DFT results

anisotropic Eliashberg theory in r2SCAN run on Ga5Cu2La (space group Immm) finished: superconducting temperature by anisotropic Eliashberg theory in r2SCAN, with any correction for spin-orbit coupling = 0.5 K